First-principles data

compound, space group, method, result
Zn5Ni4Sc2, Fmmm, r2SCAN, DOS(EF) 0.59 per eV per atom
cattiite (Mg3(PO4)2·22H2O), -, r²SCAN+rVV10, average Bader volume per Mg atom 4.6 Å3; average Bader volume per H atom 1.7 Å3; average Bader volume per P atom 2.8 Å3; average Bader volume per O atom 17.7 Å3